At the ωB97M-V/C-PCM//B3LYP-D4 level, Si-N bond breaking in silicon nitride (modeled by the cluster SiF3-NHSiH3) by an aqueous HF/HOAc etchant (1 M pre-complexed etchant, +3 explicit H2O, associative route) (remark: this method missed its lab check; the change with temperature is unreliable; ωB97M-V's Si-N barriers are far below those from measured etch rates) shows a log10 k (Eyring, per bond, k in s⁻¹, 80 °C, 1 M preassociated etchant) of 4.3.
According to r²SCAN-D4/SMD//B3LYP-D4, the aqueous Al(OH)2(H2O)-OAl(OH)2(H2O) + H2PO4⁻ reaction (Al–O cleavage, Al2O3 cluster model) (pathway with the entering group first bound to the metal, at 1 M etchant with 3 more explicit waters) (remark: this method missed its lab check; the change with temperature is unreliable; the metal has fewer neighbors than in many solids, so may react far more easily than its film; the metal may hold too few waters; ωB97M-V's barriers on metals are below measured ones; forms with a further bridge, which can be much lower, were left out) has a log10 of the Eyring rate constant per bond (s⁻¹) at 80 °C and 1 M etchant of 7.1 and a log10 of the Eyring rate constant per bond (s⁻¹) at 160 °C and 1 M etchant of 8.1.
At the r²SCAN-D4/SMD//B3LYP-D4 level, water-induced Ge–O bond scission in the SiGe-oxide model cluster Ge(OH)3-OSi(OH)3 in aqueous media (associative reaction in pure water with 3 more waters included explicitly) (remark: this method missed its lab check; the change with temperature is unreliable) shows a log10 of the per-bond transition state theory rate in s⁻¹ at 80 °C in pure H2O of 6.4 and a log10 of the per-bond transition state theory rate in s⁻¹ at 160 °C in pure H2O of 5.6.
At the ωB97M-V/C-PCM//B3LYP-D4 level, aqueous-phase Si–O bond scission by H3PO4 + H3O⁺ in the SiO2 model cluster SiF3-OSi(OH)3 (1 M pre-complexed etchant, +3 explicit H2O, associative route) (remark: this method missed its lab check; the change with temperature is unreliable) shows a log10 k (Eyring, per bond, k in s⁻¹, 80 °C, 1 M preassociated etchant) of 1.3 and a log10 k (Eyring, per bond, k in s⁻¹, 160 °C, 1 M preassociated etchant) of 1.3.
According to PBE0-D3(BJ)/SMD//B3LYP-D4, the aqueous cleavage of the Si-O bond of Si(NH2)(OH)2-OSiH3 (a cluster model of silicon oxynitride) by water (helped by H3PO4) (3 further explicit waters, etchant at 1 mol/L, associative path) (remark: this method missed its lab check; the change with temperature is unreliable; probably overstates the barrier, as another protonated group would leave first) has a log10 of the Eyring rate constant per bond (s⁻¹) at 80 °C and 1 M etchant of 4.1 and a log10 of the Eyring rate constant per bond (s⁻¹) at 160 °C and 1 M etchant of 4.9.
At the LC-ωPBE-D3(BJ)/SMD//B3LYP-D4 level, hydrolytic Si–N scission mediated by aqueous HF in a Si(NHSiH3)3-NH2 cluster representing silicon nitride (3 additional explicit water molecules, 1 M etchant, associative mechanism) (remark: this method missed its lab check; the change with temperature is unreliable; ωB97M-V's Si-N barriers are far below those from measured etch rates) shows a log10 of the Eyring rate constant per bond (s⁻¹) at 80 °C and 1 M etchant of 1.4.
According to LC-ωPBE-D3(BJ)/SMD//B3LYP-D4, the aqueous SiH2(GeH3)-GeH3 + NH2O⁻ reaction (Si–Ge cleavage, SiGe cluster model) (3 additional explicit water molecules, 1 M etchant, associative mechanism) (remark: this method missed its lab check; the change with temperature is unreliable; ωB97M-V's barriers for Ge and SiGe are far above those from measured etch rates) has a log10 of the Eyring rate constant per bond (s⁻¹) at 80 °C and 1 M etchant of 0.3.
According to DLPNO-CCSD(T)/CBS//B3LYP-D4 plus ωB97M-V/SMD solvation, the aqueous cleavage of the Al-F bond of [AlF(H2O)4-F]⁺ by F⁻ (3 further explicit waters, etchant at 1 mol/L, a path on which the metal first binds the new group) (remark: this method missed its lab check; the change with temperature is unreliable; ωB97M-V's barriers on metals are below measured ones) has a log10 of the Eyring rate constant per bond (s⁻¹) at 80 °C and 1 M etchant of 2.6.
According to ωB97M-V/C-PCM//B3LYP-D4, splitting of SiF3–CH3 (a cluster mimicking low-k organosilica) at the Si–C bond by OH⁻ under aqueous conditions (4 additional explicit water molecules, 1 M etchant, associative mechanism) (remark: this method missed its lab check; the change with temperature is unreliable) has a log10 of the Eyring rate constant per bond (s⁻¹) at 80 °C and 1 M etchant of -7.4.
At the PBE0-D3(BJ)/SMD//B3LYP-D4 level, Al-N bond breaking by HF(aq) in AlN modeled as an Al(OH)2(H2O)-NHAl(OH)2(H2O) cluster (pathway with the entering group first bound to the metal, at 1 M etchant with 3 more explicit waters) (remark: this method missed its lab check; the change with temperature is unreliable; the metal has fewer neighbors than in many solids, so may react far more easily than its film; the metal may hold too few waters; ωB97M-V's barriers on metals are below measured ones; forms with a further bridge, which can be much lower, were left out) shows a log10 of the Eyring rate constant per bond (s⁻¹) at 80 °C and 1 M etchant of 5.1.
At the r²SCAN-D4/SMD//B3LYP-D4 level, the reaction SiH2(OH)-SiH3 + HF (Si-Si cleavage, aqueous, Si cluster model) (3 additional explicit water molecules, 1 M etchant, associative mechanism) (remark: this method missed its lab check; the change with temperature is unreliable) shows a log10 of the Eyring rate constant per bond (s⁻¹) at 80 °C and 1 M etchant of 0.0.
According to r²SCAN-D4/SMD//B3LYP-D4, the Si-O bond-breaking step in PSG wet etching by aqueous HF (cluster model SiF3-OPO(OH)2) (3 additional explicit water molecules, 1 M etchant, associative mechanism) (remark: this method missed its lab check; the change with temperature is unreliable) has a log10 of the Eyring rate constant per bond (s⁻¹) at 80 °C and 1 M etchant of 7.4.
According to PBE0-D3(BJ)/SMD//B3LYP-D4, the oxidative attack of H2O2 on the Ga–As bond of the Ga(OH)2(H2O)–AsH2 cluster model of GaAs in water (explicit solvation by 3 extra waters, 1 molar etchant, oxidation in more than one elementary step) (remark: this method missed its lab check; the change with temperature is unreliable; B3LYP-D4 and ωB97M-V disagree, so the saddle may be misplaced; the metal has fewer neighbors than in many solids, so may react far more easily than its film; the metal may hold too few waters; ωB97M-V's barriers on metals are below measured ones) has a log10 of the Eyring rate constant per bond (s⁻¹) at 80 °C and 1 M etchant of -1.3.
According to LC-ωPBE-D3(BJ)/SMD//B3LYP-D4, the aqueous cleavage of the Si-N bond of Si(OH)3-NH2 (a cluster model of silicon nitride) by H3PO4 (2 further explicit waters, etchant at 1 mol/L, associative path) (remark: this method missed its lab check; the change with temperature is unreliable; ωB97M-V's Si-N barriers are far below those from measured etch rates) has a log10 of the Eyring rate constant per bond (s⁻¹) at 80 °C and 1 M etchant of 8.2 and a log10 of the Eyring rate constant per bond (s⁻¹) at 160 °C and 1 M etchant of 9.2.
At the LC-ωPBE-D3(BJ)/SMD//B3LYP-D4 level, the aqueous cleavage of the Si-N bond of Si(NH2)2F-NHSiH3 (a cluster model of silicon nitride) by water (helped by H2SO4) (3 further explicit waters, etchant at 1 mol/L, its parts already together, associative path) (remark: this method missed its lab check; the change with temperature is unreliable; probably overstates the barrier, as another protonated group would leave first; ωB97M-V's Si-N barriers are far below those from measured etch rates) shows a log10 k (Eyring, per bond, k in s⁻¹, 80 °C, 1 M preassociated etchant) of 1.9 and a log10 k (Eyring, per bond, k in s⁻¹, 160 °C, 1 M preassociated etchant) of 3.9.
At the LC-ωPBE-D3(BJ)/SMD//B3LYP-D4 level, the aqueous-phase reaction of H3PO4 with the cyclic silicon nitride cluster Si(NH2)2NH(SiH2NH)2 that breaks the Si–N bond of Si(NH2)2-NH (3 additional explicit water molecules, 1 M etchant, associative mechanism) (remark: this method missed its lab check; the change with temperature is unreliable; ωB97M-V's Si-N barriers are far below those from measured etch rates) shows a log10 of the Eyring rate constant per bond (s⁻¹) at 80 °C and 1 M etchant of 10.6 and a log10 of the Eyring rate constant per bond (s⁻¹) at 160 °C and 1 M etchant of 9.7.